Simulation summary

With r2SCAN meta-GGA, we obtain for the (20$\bar{2}$1) face of Hf$_{3}$InN$_{2}$ (P6$_{3}$/mmc) a γ$_{surf}$ of 1.72 J/m2.
Calculations on the (101) face of B$_{5}$CN$_{4}$ (Pmma) with r2SCAN meta-GGA yield a γ$_{surf}$ of 3.11 J/m2.